Computed values

G0W0 with spin-orbit coupling predicts that orthorhombic Si2OTeF4 (space group Cmcm) has a computed band-gap energy of 6.34 eV. the RPA on formation and cohesion (on r2SCAN's orbitals) gives δ-TiN a RPA cohesive energy of 6.45 eV atom⁻¹. In experiments on it, the cohesive energy is 6.7 eV per atom (rock-salt). r²SCAN gives cubic Ag2Ru2O7 (space group Fd-3m) a maximum on-site magnetic moment of 1.16 μ_B, a magnetization of 0.15 T, a modulus of the electron spin polarization P(EF) of 13 % and a magnetic energy difference ΔE = E_other − EFM (lowest-energy other order) of -24 meV per magnetic atom. HSE predicts that Li3BiZn2O6 (space group Fddd) has a computed band-gap energy of 3.03 eV.